According to r2SCAN+rVV10, a Zn atom occupying an Al lattice site (Zn(Al)) (6-fold site) in monoclinic MgGaAlO4 (space group Cm, monoclinic) (1 in 8) has a ΔE_sub of 6.10 eV.
According to PBEsol, a N atom occupying an O lattice site (N(O)) (site 2 of 2) in a sheet of molybdenum(VI) dichloride dioxide (1 in 8) has a CBM depth below vacuum of 7.45 eV.
According to HSE06, the (001) surface of Sc6Ru5Sn (space group Immm) (6.8 Å film) has a density of states N(E) averaged over approximately EF ± 0.2 eV of 0.698 states/eV per atom.
According to PBEsol, monoclinic Ba2Cu2O3 (space group C2/m, monoclinic) (remark: doubtful) has an orientationally averaged effective hole mass (harmonic average) of 3.713 m_e.
According to OFR2, Ge3Se4 (space group C2/m) has a density of states N(E) averaged over approximately EF ± 0.2 eV of 0.344 states/eV per atom.
According to r2SCAN, orthorhombic Mg6Zn2SeS5Te2 (space group Fmm2, orthorhombic) has a CBM effective mass of 0.26 m_e.
At the HSE06 level, MgFeRh4Al2 (space group P4/mmm) shows a density of states N(E) averaged over approximately EF ± 0.4 eV of 0.149 states/eV per atom, a degree of spin polarisation around EF of -4.86 % and a largest single-site spin moment (m_max) of 3.668 μB.
According to r2SCAN, a Ge atom occupying a Sb lattice site (Ge(Sb)) (site 4 of 4) in tetragonal Ga5Al2Sb7 (space group I-4m2, tetragonal) (1 in 14) has an a-axis length of 4.331 Å, a unit cell dimension c of 42.64 Å, an average of the 4 shortest interatomic distances from the doping site of 2.469 Å and a volume change per atom of -1.568 %.
According to WC, an Al atom occupying a Sn lattice site (Al(Sn)) in cubic AgCu4Sn (space group F-43m, cubic) (1 in 4) has a density of states N(E) averaged over approximately EF ± 0.4 eV of 0.371 states/eV per atom.
At the HSEsol level, the cubic Ir2Si(311) surface (space group Fm-3m, cubic) (11.8 Å film) (remark: doubtful: it includes the strain energy of another functional's geometry) shows a specific surface energy of 2.76 J m⁻².
According to r2SCAN, a neutral Rh vacancy (V(Rh)) (14-fold site) in orthorhombic LaRh6In5 (space group Cmmm, orthorhombic) (36-atom cell, from the pure elements) has an energy of formation of 0.74 eV.
At the HSE06 level, a Pb atom occupying a Sn lattice site (Pb(Sn)) in hexagonal CrSnO2 (space group P6_3/mmc, hexagonal) (1 in 8) (remark: doubtful: it includes the strain energy of another functional's geometry) shows a ΔE_sub of 0.34 eV.
According to MACE-MPA-0 (machine-learned potential), a Br atom occupying a Se lattice site (Br(Se)) (next to 2 Cd and 2 Zn) in orthorhombic CdZn3Se4 (space group Amm2, orthorhombic) (1 in 16) has a ΔE_sub of 0.20 eV.
At the HSE06 level, a neutral Ir-on-Mn antisite defect (Ir(Mn)) in tetragonal TaMnIrRh (space group I-4m2, tetragonal) (32-atom cell, from the pure elements) (remark: doubtful: it includes the strain energy of another functional's geometry) shows an energy of formation of -0.51 eV.
According to r2SCAN+rVV10, an Au atom occupying a Co lattice site (Au(Co)) in rhombohedral CoOsF6 (space group R-3, rhombohedral) (1 in 4) has a total spin magnetic moment of the cell of 18 μB and a largest single-site spin moment (m_max) of 2.720 μB.
At the HSE06 level, the (010) surface of Ca3Co4Ga2 (space group C2/m) (6.1 Å film) shows a computed VBM–CBM gap of 0.00 eV.
At the r2SCAN level, a neutral Al vacancy (V(Al)) (12-fold site) in cubic FeAl2 (space group Fd-3m, cubic) (24-atom cell, Al-rich) shows an energy of formation of 2.16 eV.
At the r2SCAN level, a neutral Ag-on-Cu antisite defect (Ag(Cu)) (site 1 of 6) in monoclinic Ag5Cu6Al (space group Cm, monoclinic) (36-atom cell, from the pure elements) shows an energy of formation of 0.36 eV.
According to HSE12s, the monoclinic Bi3AsSe3(010) surface (space group P2_1/m, monoclinic) (6.3 Å film) has an ionisation energy of 4.94 eV.
According to PBEsol, Ta3Ti2Ru7 (space group P-3m1) has a density of states N(E) averaged over approximately EF ± 0.4 eV of 1.111 states/eV per atom.
According to r2SCAN, a C atom occupying a N lattice site (C(N)) in tetragonal Ca4Sn2N (space group I4_1/amd, tetragonal) (1 in 4) has a density of states N(E) averaged over approximately EF ± 0.4 eV of 0.436 states/eV per atom.
At the PBEsol+DMFT level, a neutral Se vacancy (V(Se)) in cubic Ni3Bi2Se2 (space group I2_13, cubic) (28-atom cell) shows a maximum long-time d-shell magnetic moment in the paramagnetic phase of 0.059 μB and a largest instantaneous d-electron local moment of 0.989 μB.
According to r2SCAN, a neutral Pd vacancy (V(Pd)) (site 2 of 5) in tetragonal HfPd14Al (space group P4/mmm, tetragonal) (32-atom cell, from the pure elements) has an energy of formation of 1.13 eV.
At the HSE06 level, the monoclinic AgIn2Te3I(010) surface (space group Cm, monoclinic) (8.9 Å film) shows a computed VBM–CBM gap of 1.41 eV.